DFT results

* clean Ge(111)-2x2, adatom model, reaction InCl3(g) → InCl2* + Cl* (dissociative adsorption; InCl2 goes to the Ge rest atom and Cl to the Ge adatom) at an adatom and the nearest rest atom (bare Ge and bare Ge), periodic surface cell, 1.66 nm²: RPBE//r²SCAN+rVV10 (remark: r2SCAN+rVV10 missed its lab check on barriers; the saddle may be that of another motion) E_a (relative to the adsorbed state) 0.12 eV, TS energy vs. separated reactants -0.90 eV, energy barrier of the reverse step 0.01 eV
* reactant complex of the gas-phase protolysis Pt(CH3O)(MeCp)(CH3)2 + CH3OH → Pt(CH3O)2(MeCp)(CH3) + CH4, spin singlet: ωB97X-D3(BJ) ΔS(298 K, 1 bar) relative to separated reactants -153.7 J/(mol K), Hirshfeld charge of the first reactant fragment 0.10 e
* the reaction CH2CH(CH2)O* → CH2CH(CH)O* + H* on Rh(100): r²SCAN+rVV10//rev-vdW-DF2 (remark: the same calculation in rev-vdW-DF2 missed its lab check) activation barrier relative to the adsorbed reactant 0.64 eV
* SiH3SiH2 adsorbed on Si-terminated tetragonal WSi2(112) precovered with 12.9 O per nm², 1.24 nm² cell: rev-vdW-DF2 (remark: the surface itself rearranges; may include a further rebuilding of the surface) net Bader charge of the adsorbate -0.01 e, adsorption-induced work function shift Δφ -0.32 eV, highest harmonic vibrational frequency of the adsorbate 2189 cm-1
* TaC (Fm-3m), free-standing 1.34 nm thick (100) film, 6 atomic layers, 300 K, current along [001]: PBEsol on rescaled r²SCAN geometries (remark: not checked against measurements) width-normalised ballistic conductance for a chemical potential shift of -0.2 eV 14.5 G₀/nm, width-normalised ballistic conductance for a chemical potential shift of -0.1 eV 14.8 G₀/nm, width-normalised ballistic conductance for a chemical potential shift of +0.1 eV 15.3 G₀/nm, width-normalised ballistic conductance for a chemical potential shift of +0.2 eV 16.4 G₀/nm
* GaN capped with SiO2 on its polar surfaces, Ga atom (bonded to 3 N at 1.97 to 2.00 Å and 1 Ga at 2.66 Å; 1.8 Å from the defect's centre; 3.6 Å into the GaN from the interface at the Ga face (0001) of GaN) at an N vacancy (charge -1; 3.9 Å into the GaN from the interface at the Ga face (0001) of GaN) in a stack: HSE06 ΔSCF (remark: atoms' shifts narrowly missed their lab check; one small model of the interface) Ga 2p core-level shift relative to the mean binding energy inside defect-free GaN -0.86 eV
* Si(OH)2F–OSi(OH)3 + H2O (aqueous Si–O cleavage, SiO2 cluster model), associative mechanism, in pure water, 2 extra water molecules treated explicitly: PBE0-D3(BJ)/SMD//B3LYP-D4 (remark: this method missed its lab check) G_rel of the product complex (25 °C, reference: infinitely separated reactants) 12.8 kJ/mol
* palladium (Pd) (Fm-3m, No. 225), bromine hopping between interstitial positions, P_HBr = P_H2 = 1 bar, hypothetical dilute solution with compound formation suppressed: r²SCAN+rVV10 + harmonic transition-state theory on rescaled r²SCAN geometries and vibrations (remark: not checked against measurements; run without spin, though r2SCAN would give the crystal moments; the small cell strains the interstitial, raising its energy; the small cell strains the saddle, raising its energy; the barrier differs much at the rougher settings that chose the path) log10 permeability in atoms/(m·s) at 100 °C -49.0, log10 permeability in atoms/(m·s) at 400 °C -19.3, log10 permeability in atoms/(m·s) at 800 °C -5.5
* fluorinated (111) facet of bixbyite Y2O3 carrying 3.1 F per square nanometre, reaction Y* + 3 F* + 2 SiH4(g) → Y vacancy + YH2F(g) + 2 SiH3F(g) at a top Y atom (originally bonded to 3 O and 3 F), 1.94 nm^2 surface supercell: ωB97M-V//r²SCAN+rVV10 (remark: r2SCAN+rVV10 missed its lab check on which materials etch) overall reaction energy, normalised to the number of atoms removed 11.47 eV
* CH3/C54-TiSi2(111) (Si termination, C6H6 precoverage 1.7 nm⁻²), cell cross-section 1.82 nm^2: rev-vdW-DF2 (remark: this method missed its lab check on clean surfaces; the clean surface's cell may differ in width) E_ads − E_ads(clean surface), positive if weaker 0.02 eV
* reaction Al(N(CH3)2)(CH3)* → Al(N(CH3)2)* + CH3* on Al-terminated D023-ZrAl3(110): rev-vdW-DF2 length of the breaking Al-C bond in the transition state 2.62 angstrom, imaginary frequency of the transition state (magnitude, rigid slab) 100 cm-1, net QTAIM charge on the adsorbate in the transition state -1.06 e, ZPE correction to the forward barrier -0.04 eV
* amorphous Al2O3 on an amorphous InGaZnO4 substrate, Ga atom (bonded to 3 O at 1.79 to 1.83 Å and 1 F at 1.91 Å; bonded to the added F; 0.4 Å into the amorphous InGaZnO4 from the interface) at an O vacancy with added F (charge +1; 0.9 Å into the amorphous Al2O3 from the interface) in a stack: r²SCAN ΔSCF on HSE06 geometries (remark: atoms' shifts narrowly missed their lab check; one small model of the interface; includes a wider rearrangement of the stack; atoms move off their sites) Ga 2p binding energy shift with respect to the same atom without the defect 0.53 eV